Simulation summary

| crystal | space group | theory | remark | total Fermi surface area, summed over both spins [Å⁻²] | average carrier speed at the Fermi level [×10⁵ m/s] | electronic density of states at the Fermi energy, N(E_F) [states/(eV atom)] |
|---|---|---|---|---|---|---|
| CaCu5-type LaCu5 | P6/mmm | r2SCAN | not checked against measurements | 30.3 | 5.45 | 0.631 |
| antifluorite Rh₂As | - | r2SCAN | not checked against measurements | 29.6 | 8.40 | 0.342 |
| A15 Mo₃Sn | #223 | PBEsol | not checked against measurements | 31.3 | 5.58 | 0.580 |
| NbIr | Pmma | r2SCAN | not checked against measurements; the lattice has imaginary phonons at 295 K in one or more functionals | 36.7 | 5.40 | 0.749 |
| tetragonal Ti-Rh compound Ti₂Rh | #139 | PBEsol | not checked against measurements | 21.4 | 4.77 | 0.420 |
| cubic Au-Sc-Al compound Au₂ScAl | #225 | r2SCAN | not checked against measurements; the lattice has imaginary phonons at 295 K in one or more functionals | 29.5 | 8.29 | 0.457 |
| Nb2SnC MAX phase | P63/mmc | r²SCAN+SOC | not checked against measurements | 26.2 | 7.08 | 0.403 |
| CsCl-type LiAg | #221 | PBEsol | not checked against measurements | 32.8 | 11.3 | 0.299 |
| trigonal Pt-Al compound Pt₂Al₃ | #164 | TASK | not checked against measurements | 17.6 | 11.5 | 0.155 |
| tetragonal Nb-Be compound Nb₃Be₂ | #127 | HSE06 | not checked against measurements | 30.9 | 4.56 | 0.652 |
| tetragonal Sc-Cu compound ScCu₂ | #139 | HSE06 | not checked against measurements | 21.6 | 7.59 | 0.295 |
| NiB | Cmcm | PBEsol | not checked against measurements | 28.3 | 5.44 | 0.272 |
| NiAs-type NiBi | #194 | PBEsol | not checked against measurements | 35.0 | 7.48 | 0.666 |
| SrAg2Si2 | I4/mmm | HSE06 | not checked against measurements | 19.7 | 9.96 | 0.250 |
| Sc2RuIn | P4/mmm | LAK | not checked against measurements | 16.4 | 7.10 | 0.291 |
| trigonal NiCuSb₂ (nickel copper antimonide) | #164 | r²SCAN+SOC | not checked against measurements | 25.8 | 9.02 | 0.348 |
| fluorite-type CoSi2 | Fm-3m | HSE06 | not checked against measurements | 32.9 | 9.98 | 0.261 |
| half-Heusler MgNiSb | F-43m | RPBE | not checked against measurements | 28.3 | 6.87 | 0.519 |
| SrPt3Al2 | P6/mmm | PBEsol | not checked against measurements; the lattice has imaginary phonons at 295 K in one or more functionals | 19.7 | 9.68 | 0.262 |
| L12 ScPd3 | Pm-3m | RPBE | not checked against measurements | 24.7 | 5.37 | 0.694 |
| tetragonal Mg-Rh compound Mg₂Rh | #139 | PBEsol | not checked against measurements | 23.5 | 7.84 | 0.321 |
| cubic Cu-Be compound CuBe | #221 | PBEsol | not checked against measurements | 48.4 | 11.7 | 0.244 |
| hexagonal Ca-Zn compound CaZn₅ | #191 | PBEsol | not checked against measurements | 26.1 | 9.24 | 0.327 |
| B2 RuAl | Pm-3m | r2SCAN | not checked against measurements | 54.9 | 7.31 | 0.775 |